Simulation summary

| crystal | functional | remark | result |
|---|---|---|---|
| Na3OCl(100) with a BeO2H2(001) overlayer | r2SCAN+rVV10 | - | work of separation 1.88 J/m2; shortest interfacial contact distance 0.98 Å; interface dipole potential step ΔV 0.48 eV |
| TlInTe2(100) with a Hf(0001) overlayer | r2SCAN+rVV10 | this method failed a lab check: work of separation | work of separation 1.99 J/m2 |
| YNi2(100) with a cubic TaN(100) overlayer | r2SCAN+rVV10 | - | work of separation 2.92 J/m2; shortest interfacial contact distance 1.99 Å; work function of TaN minus that of YNi2 -1.16 eV |
| Ca4Sb2O(001) with a rhombohedral MoS2(0001) overlayer | r2SCAN+rVV10 | - | work of separation 0.48 J/m2; shortest interfacial contact distance 3.03 Å; interface dipole potential step ΔV 0.83 eV |
| Nb3S4(10-10) with a GdSb(100) overlayer | r2SCAN+rVV10 | - | work of separation 1.18 J/m2; shortest interfacial contact distance 2.78 Å; work function of GdSb minus that of Nb3S4 0.45 eV |
| rhombohedral MoS2(0001) with an AgAlSe2(103) overlayer | r2SCAN+rVV10 | - | work of separation 0.25 J/m2; shortest interfacial contact distance 2.65 Å; interface dipole potential step ΔV 0.33 eV |
| Pm-3m SrZrO3(100) on P21/c TlAsS2(001) | r2SCAN+rVV10 | - | work of separation 0.84 J/m2; shortest interfacial contact distance 2.67 Å; interface dipole potential step ΔV -0.16 eV |
| Cu3Au(111)/SiC(110) (zinc blende type) | r2SCAN+rVV10 | this method failed its lab check | work of separation 2.66 J/m2; work of adhesion W_ad (at most 2γ_metal) 2.66 J/m2; Young–Dupré contact angle 51 deg |
| hexagonal Si3N4(10-10) with an AlGaAs2(100) [zincblende (110)] overlayer | r2SCAN+rVV10 | - | work of separation 2.00 J/m2; shortest interfacial contact distance 1.82 Å; interface dipole potential step ΔV -1.31 eV |
| Ni(001)/N-ended TaN(11−21) (ε-TaN type) | r2SCAN+rVV10 | - | work of separation 3.41 J/m2; work of adhesion W_ad (at most 2γ_metal) 3.41 J/m2; Young–Dupré contact angle 80 deg; separation between the metal and substrate slabs 1.42 Å |
| BaSnF6(11-20) with a WN(0001) overlayer | r2SCAN+rVV10 | this method failed a lab check: work of separation | work of separation 0.68 J/m2 |
| Fm-3m HgF2(110) on F-43m ZnS(110) | r2SCAN+rVV10 | - | work of separation 1.37 J/m2; shortest interfacial contact distance 1.93 Å; interface dipole potential step ΔV -0.63 eV |